DFT results

| Crystal | Space group | System | Method | Remark | Result |
|---|---|---|---|---|---|
| TaMoSe4 | Cm | neutral Se vacancy (site 2 of 4), 36-atom cell, from the pure elements | DFT-r2SCAN | doubtful: it includes the strain energy of another functional's geometry | E_form 2.75 eV |
| rhombohedral Zr-Mo-Rh compound Zr2MoRh3 | R-3m | neutral Rh vacancy defect, 24-atom cell, chemical potentials of the pure elements | PET-OMAD-S (machine-learned potential) | - | E_form 2.68 eV |
| rhombohedral GeMg2O6Sn | R3 | neutral Sn vacancy defect, 40-atom supercell | DFT-PBEsol | - | calculated largest Eg near the Fermi energy 2.485 eV; calculated E_gap (HOMO-LUMO) 0.000 eV |
| rhombohedral manganese cobalt copper antimonide (Mn2CoCuSb2) | R3m | neutral Co vacancy defect, 24-atom cell, chemical potentials of the pure elements | SevenNet-0 (machine-learned potential) | - | E_form 0.62 eV |
| monoclinic magnesium mercury zinc sulfide (MgHgZn2S4) | Pm | - | DFT-PBEsol | - | volume 21.5 Å³ per atom |
| Hf2Ge | I4/mcm | Zr substituting for Hf, 25% Zr | DFT-r2SCAN | - | unit-cell parameter a 6.616 Å; c lattice constant 5.298 Å; mean dopant-site bond length (CN = 15) 3.211 Å; relative change in mean atomic volume 1.214 % |
| tetragonal Sr-Al compound SrAl4 | I4/mmm | substitutional Ba on the Sr site, sublattice concentration 1/5 | DFT-PBE | - | density of states N(E) averaged over approximately EF ± 0.4 eV 0.285 states/eV per atom |
| rhombohedral magnesium zinc oxide (Mg3ZnO4) | R-3m | (11-20) facet, 6.0 Å thick layer | DFT-PBE | - | VBM depth below vacuum 4.82 eV |